DFT results

rhombohedral CdSnO3 (R-3c); hybrid DFT (HSE06); formation energy from the elements: -1.46 eV/atom
tetragonal Co3Pt2Al (P4/mmm); DFT (PBEsol); formation energy from the elements: -0.19 eV/atom